In2TeSe [P63mc], sheet, 1 layer
functional: GW (G0W0 from r2SCAN)
calculated smallest direct gap: 2.571 eV

CoPdGe2Si2 [R3m], In-for-Si substitution (In_{Si}) (4-fold site), 1 in 8
functional: SG4
density of states within about 0.4 eV of the Fermi level: 0.345 states/eV per atom

Ti3CN2 [P4/nmm], neutral Ti vacancy (V_{Ti}) (next to 6 N), 48-atom cell
functional: r²SCAN
mean outward shift of the defect site's first shell of neighbours: 0.067 Å
largest shift of a host atom: 0.088 Å

tungsten diphosphide [C2/m], vanadium-for-W substitution, 8.33% V
functional: rMS-RPBEl
density of states within about 0.4 eV of the Fermi level: 0.331 states/eV per atom

Fe7B3 [P6_3mc], neutral interstitial C atom (C_{i}), 40-atom cell
functional: HSEsol
density of states within about 0.4 eV of the Fermi level: 0.245 states/eV per atom
spin polarisation near the Fermi level: -20.30 %
net spin moment of the cell: 69.37 μB
largest spin moment on one atom: 2.906 μB

Pd3Au3Ag3In5Sn [R3]
functional: r²SCAN
energy of formation: -0.23 eV/atom

CdZn3Te4 [P1]
functional: GW (G0W0 from r2SCAN)
calculated widest gap near the Fermi level: 1.992 eV
calculated gap between filled and empty levels: 1.992 eV

RaSrCdSb2 [Cmc2_1], (010) surface plane, 9.4 Å film
functional: HISS
calculated smallest direct gap: 1.010 eV

ScHf3Pt2 [Pmc2_1]
functional: GGA-PBEsol
energy of formation: -0.83 eV/atom

MgCd2S2Te [P3m1], (11-20) surface plane, 4.2 Å film
functional: PBEsol+D3
remark: doubtful: it includes the strain energy of another functional's geometry
surface energy: 0.49 J/m2

Sc2NiPtCu2Sn2 [P-4m2]
functional: GGA-PBEsol
volume: 16.0 Å³/atom

ScPt2 [Fddd], Ni-for-Pt substitution (Ni_{Pt}) (next to 6 Pt and 6 Sc), 1 in 16
functional: r²SCAN
substitution energy: 1.27 eV

MgPb2Sn3Te6 [C2/m], Bi substituting for Sn (site 2 of 2), 16.7% Bi
functional: GGA-PBEsol
calculated widest gap near the Fermi level: 0.382 eV
calculated gap between filled and empty levels: 0.000 eV

VPt2S4Te2 [P-1], neutral Te-on-vanadium antisite (Te_{V}), 36-atom cell, from the pure elements
functional: SevenNet-0 (machine-learned potential)
remark: doubtful: it includes the strain energy of another functional's geometry
defect formation energy: 2.73 eV

SrNiGe2 [Cmmm]
functional: GGA-PBEsol
density of states within about 0.2 eV of the Fermi level: 0.509 states/eV per atom

RhPdCuIn [F-43m]
functional: HSE03
bulk modulus: 160 GPa